When Si-C scission of SiF₃-CH₂F by F⁻ in water, modelling a low-k film before or after plasma exposure (3 additional explicit water molecules, 1 M etchant, associative mechanism) is calculated with PBE0-D3(BJ)/SMD//B3LYP-D4 (remark: this method missed its lab check), the Gibbs energy of the first intermediate relative to the separated reactants (adduct, 25 °C) is -28.6 kJ/mol, the Gibbs energy of the second transition state relative to the separated reactants (Si-O forms, 25 °C) is -5.5 kJ/mol, the Gibbs energy of the second intermediate relative to the separated reactants (adduct, 25 °C) is -11.7 kJ/mol, the Gibbs energy of the third transition state relative to the separated reactants (Si-C breaks and H transfer, 25 °C) is 88.5 kJ/mol and the Gibbs energy of the product complex relative to the separated reactants (25 °C) is -129.2 kJ/mol.